Simulation summary

## La₂AlLuO₆ (No. 6)
HSE results
theoretical VBM–CBM gap: 5.21 eV

## Ta₂AsP, (112̄0)-oriented slab, approximately 10 Å thick, with Sb on the outermost As sites
vdW-DF-cx results
remark: doubtful: the gap is so narrow that the bands may be crossed or inverted
theoretical VBM–CBM gap: 0.05 eV